DFT results

WC predicts that ZrTiSi<sub>2</sub> (100) in Pmn2<sub>1</sub>, No. 31 (3.7 Å film) has a calculated bandgap energy of 0.00 eV.
PBEsol+D3(BJ) gives the (001) surface of CaI2 in Pnnm (9.1 Å film) (remark: doubtful: it includes the strain energy of another functional's geometry) a surface energy of 0.44 J/m^2.
DFT-LDA gives the (100) surface of MgZnF4 in Cmmm (12.9 Å film) an IP of 9.23 eV.
DFT (PBE) gives GaAl<sub>6</sub>As<sub>7</sub> in Cm, No. 8 a unit cell dimension a of 7.025 angstrom, a lattice parameter b of 4.056 angstrom and a lattice constant c of 23.29 angstrom.
PBEsol+D3 gives BaSrTe<sub>4</sub>O<sub>12</sub> in Amm2, No. 38 (remark: doubtful: it includes the strain energy of another functional's geometry) a heat of formation of -1.67 eV atom⁻¹.
PET-OMat-S (machine-learned potential) predicts that a 2D sheet of ZrPbPBr in Pmn2<sub>1</sub>, No. 31 (1 layer) (remark: doubtful: it includes the strain energy of another functional's geometry) has a heat of formation of -0.73 eV atom⁻¹.
DFT (r2SCAN) gives C substituting for O (6-fold site) in tetragonal YBa2Cu3O6 in P4/mmm (8.33% C) a lattice constant c of 11.72 angstrom, a ⟨d<sub>NN</sub>⟩ (dopant site, 2-fold coordination) of 1.585 angstrom and a per-atom volume change ΔV/V<sub>0</sub> of 2.184 %.
PBE+D3(BJ) gives a 2D sheet of InS an IP of 6.40 eV.